1. Ge<sub>7</sub>F<sub>16</sub> [Cc, No. 9], gap: HSE06: the Bethe-Salpeter equation (on r2SCAN's bands, from HSE06's gap) first bright exciton energy (based on the HSE06 gap) 4.53 eV
2. strontium bismuth oxide (SrBi<sub>2</sub>O<sub>6</sub>) [P-31m, No. 162], gap: HSE06: the Bethe-Salpeter equation (on r2SCAN's bands, from HSE06's gap) first bright exciton energy (based on the HSE06 gap) 2.46 eV